Computed values

With r²SCAN, we obtain for Lu2O3 (R-3c) a bulk over shear modulus of 2.17, a longitudinal sound speed of 5.24 km/s, a transverse sound speed of 2.80 km/s, a mean sound speed of 3.12 km/s, a Debye temperature of 390 K and a minimum lattice thermal conductivity of 1.1 W/(m K). In the lab, Lu2O3 (Mn2O3 type, Ia-3) shows a longitudinal speed of sound of 5.073 km/s (polycrystal, 293 K, 96% dense, resonance), a transverse speed of sound of 2.772 km/s (polycrystal, 293 K, 96% dense, resonance) and a Debye temperature of 376.1 K (polycrystal, 293 K, from elastic constants, 96% dense).

Calculations on NiAl12 (#204) with r²SCAN yield a mean Bader charge (Ni) of -1.99 e and a mean Bader charge (Al) of 0.17 e.

With r2SCAN+rVV10, we obtain for BaScAs (P4/nmm) a permittivity at 633 nm (ε1) of 5.2 and a permittivity at 633 nm (ε2) of 4.5.

Calculations on W2NiIr9 (#123) with r²SCAN yield a states at the Fermi level per eV per atom of its element (W 5d) of 0.30, a states at the Fermi level per eV per atom of its element (Ni 3d) of 0.92 and a states at the Fermi level per eV per atom of its element (Ir 5d) of 0.52.

With r2SCAN shifted to the HSE06 gap with spin–orbit coupling, we obtain for PbAlBrCl4 (C2/m) a refractive index at long wavelengths of 1.80, an electronic permittivity of 3.24, a refractive index at 589 nm of 1.85, a birefringence at long wavelengths of 0.092, a birefringence at 589 nm of 0.108 and a Abbe number of 20.

With r²SCAN, we obtain for CaLa8Co4 (#12) a mean Bader basin volume (Ca) of 46.1 Å³, a mean Bader basin volume (La) of 33.0 Å³ and a mean Bader basin volume (Co) of 26.4 Å³.

Calculations on ScFe4Ru (#216) with r²SCAN yield a site moments (Sc) of -0.41 μB, a site moments (Fe) of 2.78 μB and a site moments (Ru) of 1.33 μB.

Calculations on Li3HTe (#221) with HSE yield a theoretical least direct gap of 4.54 eV, a theoretical band gap with spin-orbit coupling of 3.62 eV and a theoretical least direct gap with spin-orbit coupling of 4.54 eV.

Calculations on V3O4F2 (#31) with r2SCAN+U shifted to the HSE06 gap yield a refractive index at 589 nm (along a) of 3.12, a refractive index at 589 nm (along b) of 3.15 and a refractive index at 589 nm (along c) of 2.31.

With r2SCAN+rVV10, we obtain for Cs2CuMgCl5 (#36) a mean Bader basin volume (Cs) of 35.8 Å³, a mean Bader basin volume (Cu) of 15.9 Å³, a mean Bader basin volume (Mg) of 5.8 Å³ and a mean Bader basin volume (Cl) of 32.2 Å³.

Calculations on Hf2MoO4(PO4)2 (#60) with r²SCAN yield a mean Bader basin volume (Hf) of 10.0 Å³, a mean Bader basin volume (Mo) of 11.6 Å³, a mean Bader basin volume (P) of 2.7 Å³ and a mean Bader basin volume (O) of 17.7 Å³.

With r2SCAN+U, we obtain for β-sodium manganese pyrophosphate an energy above hull of 2 meV/atom and a density of 3.01 g/cm³.

With r2SCAN with spin–orbit coupling, we obtain for C26H20N2O4S4 (#2) a valence spin splitting of 0.00 meV, a valence spin splitting coefficient α of 0.00 eV Å, a conduction spin splitting of 0.00 meV and a conduction spin splitting coefficient α of 0.00 eV Å.

With r²SCAN, we obtain for Y2HfIr2In3 (Amm2) a volume of 22 Å³/atom.

Calculations on Ce2HfTiN5 (#36) with HSE yield a sizes of the largest moments within atomic spheres (Ce) of 0.85 μB.

Calculations on ZnMn3O7·3H2O (#148) with r2SCAN+U+rVV10 yield a shear modulus of 47.1 GPa, a Young's modulus of 121 GPa, a Poisson ratio of 0.28, a density of 3.94 g/cm³, a hydrostatic bulk modulus of 83.6 GPa and a universal anisotropy index of 2.4. Experimentally, it has a density of 4 g/cm³ (chalcophanite).